With DD-RSH-CAM, we obtain for Zr on Y's site in Rb2TbYO4 (P-3m1) (remark: further charges may be stable; 4f levels left out) a trap level Et − Ev (+1/0) of 6.14 eV and a trap depth Ec − Et (+1/0) of 0.78 eV.

With r2SCAN+rVV10 with HSE06 band edges, we obtain for Cl incorporated on the S sublattice in ordered BaSe₀.₅S₀.₅ (#166) (remark: further charges may be stable) a trap level Et − Ev (+1/0) of 2.87 eV and a trap depth Ec − Et (+1/0) of 0.04 eV.

Calculations on K vacancy in KLaTe2 (R-3m) with hybrid DFT (HSE06) (remark: further charges may be stable) yield a trap level Et − Ev (+1/−1) of 0.20 eV and a trap depth Ec − Et (+1/−1) of 2.00 eV.

Calculations on N incorporated on the Se sublattice in Ga₂MgSe₂S₂ (#166) with r2SCAN+rVV10 with HSE06 band edges yield a trap level Et − Ev (+1/0) of 0.43 eV, a trap depth Ec − Et (+1/0) of 1.95 eV, a trap level Et − Ev (0/−1) of 0.62 eV and a trap depth Ec − Et (0/−1) of 1.76 eV.

With hybrid DFT (HSE06), we obtain for the Sn–In complex (Sn_Hf–In_Hf) in monoclinic hafnium oxide (#14) (remark: the host may rearrange around In_Hf–Sn_Hf(+1)) a trap level Et − Ev (+1/0) of 0.33 eV and a trap depth Ec − Et (+1/0) of 5.35 eV.

With r2SCAN with HSE06 band edges, we obtain for a vacant As site in ordered GaAs₀.₈₇₅P₀.₁₂₅ (#216) (4a (0, 0, 0)) (remark: further charges may be stable) a trap level Et − Ev (+1/0) of 1.48 eV and a trap depth Ec − Et (+1/0) of 0.01 eV.

Calculations on a Te-on-Zn antisite in BeZn₃Te₄ (#121) (2a (0, 0, 0)) with r2SCAN+rVV10 with HSE06 band edges yield a trap level Et − Ev (−1/−2) of 1.58 eV and a trap depth Ec − Et (−1/−2) of 1.21 eV.

Calculations on a N self-interstitial in zirconium(IV) nitride (Zr₃N₄) (#62) with r2SCAN with HSE06 band edges (remark: further charges may be stable) yield a trap level Et − Ev (+3/+2) of 0.49 eV, a trap depth Ec − Et (+3/+2) of 1.49 eV, a trap level Et − Ev (+2/+1) of 0.51 eV, a trap depth Ec − Et (+2/+1) of 1.47 eV, a trap level Et − Ev (+1/−1) of 1.06 eV and a trap depth Ec − Et (+1/−1) of 0.93 eV.

Calculations on As incorporated on the Ge sublattice in K₂GeI₆O₁₈ (#148) with hybrid DFT (HSE06) yield a trap level Et − Ev (+1/−1) of 3.02 eV and a trap depth Ec − Et (+1/−1) of 1.51 eV.

Calculations on Sb incorporated on the Ge sublattice in CdCu₂GeTeSe₃ (#8) with r2SCAN+rVV10 with HSE06 band edges yield a trap level Et − Ev (+1/0) of 0.58 eV and a trap depth Ec − Et (+1/0) of 0.22 eV.

Calculations on Co on Mg's site in Mg2GaPN4 (Pmn21) with hybrid DFT (HSE06) yield a trap level Et − Ev (+1/0) of 0.66 eV, a trap depth Ec − Et (+1/0) of 3.39 eV, a trap level Et − Ev (0/−1) of 3.76 eV and a trap depth Ec − Et (0/−1) of 0.29 eV.

Calculations on a Ta self-interstitial in beta-tantalum oxynitride (#14) with hybrid DFT (HSE06) (remark: further charges may be stable) yield a trap level Et − Ev (+2/+1) of 2.26 eV and a trap depth Ec − Et (+2/+1) of 0.89 eV.

Calculations on Na incorporated on the In sublattice in bixbyite indium oxide (#206) (Wyckoff 24d, x = 0.28, y = 0, z = 0.25) with hybrid DFT (HSE06) (remark: further charges may be stable) yield a trap level Et − Ev (+2/+1) of 0.14 eV, a trap depth Ec − Et (+2/+1) of 2.45 eV, a trap level Et − Ev (+1/0) of 1.12 eV, a trap depth Ec − Et (+1/0) of 1.48 eV, a trap level Et − Ev (0/−2) of 1.56 eV and a trap depth Ec − Et (0/−2) of 1.03 eV.

Calculations on a vacant Se site in BiYSe₃ (#11) (at (0.75, 0.25, -0.02) on a 2e lattice site) with DD-RSH-CAM (remark: further charges may be stable) yield a trap level Et − Ev (+2/0) of 0.93 eV, a trap depth Ec − Et (+2/0) of 1.12 eV, a trap level Et − Ev (0/−2) of 1.45 eV and a trap depth Ec − Et (0/−2) of 0.60 eV.

Calculations on Se incorporated on the P sublattice in InSiP₃ (#62) (crystallographic site 4c, frac. coords. [0.13, 0.25, 0.1]) with hybrid DFT (HSE06) yield a trap level Et − Ev (+1/0) of 0.49 eV and a trap depth Ec − Et (+1/0) of 0.01 eV.

Calculations on an O self-interstitial in BaAs₂O₆ (#15) with hybrid DFT (HSE06) yield a trap level Et − Ev (+2/+1) of 0.63 eV, a trap depth Ec − Et (+2/+1) of 4.37 eV, a trap level Et − Ev (+1/0) of 1.50 eV, a trap depth Ec − Et (+1/0) of 3.50 eV, a trap level Et − Ev (0/−2) of 2.52 eV and a trap depth Ec − Et (0/−2) of 2.48 eV.

With hybrid DFT (HSE06), we obtain for Lu on Nb's site in LuNbO4 (P2/c) (remark: further charges may be stable) a trap level Et − Ev (0/−1) of 1.09 eV, a trap depth Ec − Et (0/−1) of 3.88 eV, a trap level Et − Ev (−1/−2) of 1.21 eV and a trap depth Ec − Et (−1/−2) of 3.76 eV.

With r2SCAN with HSE06 band edges, we obtain for La on Sr's site in Sr(NO3)2 (Pa-3) (remark: further charges may be stable) a trap level Et − Ev (+1/−1) of 4.48 eV and a trap depth Ec − Et (+1/−1) of 1.40 eV.

Calculations on F on O's site next to a vacancy of O in α-quartz SiO2 (P3221) with DFT (r2SCAN) (remark: F_O–v_O(+3) may not be converged) yield a trap level Et − Ev (+3/+1) of 1.07 eV.

Calculations on Mn on Ca's site in Ca4Si2O7F2 (P21/c) (site 4e at 0.03 0.08 0.32) with DD-RSH-CAM (remark: further charges may be stable) yield a trap level Et − Ev (+3/+1) of 0.81 eV, a trap depth Ec − Et (+3/+1) of 8.11 eV, a trap level Et − Ev (+1/0) of 2.90 eV and a trap depth Ec − Et (+1/0) of 6.01 eV.

Calculations on an As self-interstitial in barium arsenate (Ba₃(AsO₄)₂) (#166) with hybrid DFT (HSE06) yield a trap level Et − Ev (+3/+1) of 2.55 eV, a trap depth Ec − Et (+3/+1) of 3.73 eV, a trap level Et − Ev (+1/−1) of 3.58 eV, a trap depth Ec − Et (+1/−1) of 2.70 eV, a trap level Et − Ev (−1/−3) of 4.84 eV and a trap depth Ec − Et (−1/−3) of 1.44 eV.

With r2SCAN with HSE06 band edges, we obtain for Li incorporated on the Ca sublattice in double perovskite Ca₂NaIO₆ (remark: further charges may be stable) a trap level Et − Ev (0/−1) of 1.60 eV and a trap depth Ec − Et (0/−1) of 3.28 eV.

Calculations on Zr incorporated on the Ho sublattice in Ho₂Si₄CN₆ (#14) (at (0.16, 0.09, 0.42) on a 4e lattice site) with hybrid DFT (HSE06) (remark: 4f levels left out) yield a trap level Et − Ev (+1/0) of 3.22 eV, a trap depth Ec − Et (+1/0) of 1.20 eV, a trap level Et − Ev (0/−1) of 3.96 eV and a trap depth Ec − Et (0/−1) of 0.46 eV.

With hybrid DFT (HSE06), we obtain for Zn incorporated on the Sc sublattice in scandium(III) selenide (Sc₂Se₃) (#12) (Wyckoff site 4g, x = 0, y = 0.33, z = 0) a trap level Et − Ev (+1/0) of 0.01 eV, a trap depth Ec − Et (+1/0) of 1.39 eV, a trap level Et − Ev (0/−1) of 0.01 eV and a trap depth Ec − Et (0/−1) of 1.39 eV.